DFT results

DFT (r2SCAN) run on amorphous oxide of In and Ga in the atomic ratio 2:1, O atom (bonded to 2 In and 1 Ga; 3.64 Å from the defect) at an O vacancy (charge +2; the missing O was bonded to 1 In and 2 Ga; nearest metals Ga at 2.1 Å, Ga at 2.2 Å, In at 2.3 Å, Ga at 3.2 Å and In at 3.5 Å) (remark: not checked against measurements; a learned potential made the glass; without the cell's charged background, about 0.2 eV higher per unit of positive charge; with the core hole its sign may differ) finished: initial-state O 1s core-level binding energy shift relative to the O average in the defect-free film = 0.61 eV, O 1s binding energy shift without final-state effects, relative to the same atom in the absence of the defect = 0.06 eV
DFT (r2SCAN) run on In2O3 (amorphous), O atom (bonded to 4 In; 3.87 Å from the defect) at interstitial H (charge +1; as a hydroxyl; nearest metals In at 2.4 Å, In at 2.7 Å, In at 2.7 Å, In at 2.8 Å and In at 2.8 Å) (remark: not checked against measurements; a learned potential made the glass; without the cell's charged background, about 0.2 eV higher per unit of positive charge; with the core hole its sign may differ) finished: initial-state O 1s core-level binding energy shift relative to the O average in the defect-free film = -0.41 eV, O 1s binding energy shift without final-state effects, relative to the same atom in the absence of the defect = 0.27 eV
DFT (r2SCAN) run on non-crystalline In–Ga–Zn oxide with [In]:[Ga]:[Zn] = 1:4:1, O atom (bonded to 3 Ga and 1 Zn; 3.49 Å from the defect) at an O vacancy holding two H (charge 0; as two H on metals; the missing O was bonded to 1 In, 1 Ga and 2 Zn; nearest metals Zn at 1.9 Å, Zn at 2.0 Å, In at 2.2 Å, Ga at 2.3 Å and Ga at 3.6 Å) (remark: not checked against measurements; a learned potential made the glass; includes a lasting rearrangement of the glass; with the core hole its sign may differ) finished: initial-state O 1s core-level binding energy shift relative to the O average in the defect-free film = 0.55 eV, O 1s binding energy shift without final-state effects, relative to the same atom in the absence of the defect = 0.22 eV
DFT (r2SCAN) run on amorphous oxide of In and Zn in the atomic ratio 1:2, O atom (bonded to 2 In and 2 Zn; 3.28 Å from the defect) at an O vacancy (charge 0; the missing O was bonded to 2 In and 1 Zn; nearest metals In at 1.6 Å, Zn at 1.6 Å, In at 2.1 Å, Zn at 2.9 Å and Zn at 3.2 Å) (remark: not checked against measurements; a learned potential made the glass; with the core hole its sign may differ) finished: initial-state O 1s core-level binding energy shift relative to the O average in the defect-free film = -0.47 eV, O 1s binding energy shift without final-state effects, relative to the same atom in the absence of the defect = -0.01 eV